Computed values

[DFT-PBEsol] Co1 Ni1 Si4 (#123), substitutional arsenic on the silicon site (AsSi), 12.5% As doping, -1% biaxial strain in the (001) plane: average DOS within approximately ±0.4 eV of the Fermi level = 0.205 states/eV per atom
[DFT (LDA)] (110)-oriented fluorite-type CoSi₂ surface, d_slab = 7.5 Å (remark: doubtful: it includes the strain energy of another functional's geometry): surface energy σ = 2.1 J m⁻²
[DFT-PBEsol] monoclinic HfO2 (P21/c), (001) surface, 5.3 Å film (remark: doubtful: a label or description may not fit the structure that was computed): EA = 2.8 eV [experimental value: HfO2 (phase not stated): electron affinity 2.7 eV]
[DFT-PBE] (010)-oriented Al2 N5 Sc3 surface (#71), d_slab = 8.9 Å: surface energy σ = 1.0 J m⁻²
[DFT (LDA)] (100)-oriented Cd1 F4 Mg1 surface (#65), d_slab = 7.0 Å: ionization potential = 8.7 eV
[DFT-PBEsol] Co1 Ni2 Si6 (#71): unit-cell parameter a = 3.784 Å, length of lattice vector b = 5.332 Å, c lattice constant = 11.35 Å, theoretical density = 5.002 g/cm³, nearest-neighbor distance averaged over all atoms = 2.303 Å, shortest interatomic distance = 2.295 Å
[RPBE] Nb1 Ru4 Sc2 Si4 Ta1 (#6) (remark: doubtful: it includes the strain energy of another functional's geometry): formation energy from the elements = -0.7 eV/atom
[PET-OMat-S (machine-learned potential)] D022 VAl3 (I4/mmm), (100) surface, 3.8 Å film: surface energy σ = 1.8 J m⁻²